First-principles data

We ran r²SCAN-D4//ωB97X-D3(BJ) on the gas-phase abstraction Ti(N(CH3)2)4 + H → Ti(CH3NCH2)(N(CH3)2)3 + H2 (remark: the same calculation in ωB97M-V missed its lab check on activation energies) and found that its enthalpy barrier at 298 K with respect to the free reactants on the doublet potential energy surface is -22.8 kJ/mol.